We ran DFT-PBE on TaWMo$_2$ (Fm$\bar{3}$m) and found that its stiffness matrix element C44 is 100.2 GPa.